{"compound": "SnInS₃", "space_group": "P3̄1m, no. 162", "method": "r2SCAN+rVV10", "electrons per atom (filled shells, In 5s)": 1.0, "band centre from the valence band top (filled shells, In 5s) [eV]": -6.06, "electrons per atom (filled shells, In 5p)": 1.5, "electrons per atom (filled shells, Sn 5s)": 1.2, "band centre from the valence band top (filled shells, Sn 5s) [eV]": -7.96, "electrons per atom (filled shells, Sn 5p)": 2.1}